First-principles data

B2CrFe4Si (I4/mcm) by TPSS (remark: doubtful: it includes the strain energy of another functional's geometry) => formation energy from the elements -0.4 eV per atom
CeS2Ti (R-3m) by DFT-PBEsol => formation energy from the elements -1.7 eV per atom
ordered PtSi0.5Ge0.5 (Pmc21) by DFT-r2SCAN (remark: doubtful: it includes the strain energy of another functional's geometry) => formation energy from the elements -0.6 eV per atom
AlGaO3 (R3m), two-dimensional structure, 1 ML by SevenNet-0+D3(BJ) (machine-learned potential) => formation energy from the elements -2.3 eV per atom
CoFe2Ni5Pt8 (I-42m) by SevenNet-l3i5 (machine-learned potential) => formation energy from the elements -0.1 eV per atom
Cd2PbSe2Sn5Te6 (Fmmm) by MACE-MPA-0 (machine-learned potential) => formation energy from the elements -0.4 eV per atom
orthorhombic CaCl2 (Pnnm) by DFT-PBE => formation energy from the elements -2.5 eV per atom; vs experiment: formation enthalpy = -795 kJ/mol, or -2.7464 eV/atom (hydrophilite, 298 K)
ordered Ge0.7Si0.3 (R3m) by DFT-PBE => formation energy from the elements 0.0 eV per atom
GeSb2Te4 (R3m) by r2SCAN+rVV10 (remark: doubtful: it includes the strain energy of another functional's geometry) => formation energy from the elements -0.1 eV per atom; vs experiment: GeSb2Te4 (phase not stated): formation enthalpy = -0.136 eV/atom
Cu2InScO4 (P-3m1) by DFT-PBEsol => formation energy from the elements -1.8 eV per atom
K5Sr2Sb3 (I4/mmm) by DFT-r2SCAN => formation energy from the elements -0.8 eV per atom
ordered Ga0.125Al0.875 (R-3m) by r2SCAN+D3(BJ)-ATM (remark: doubtful: it includes the strain energy of another functional's geometry) => formation energy from the elements 0.0 eV per atom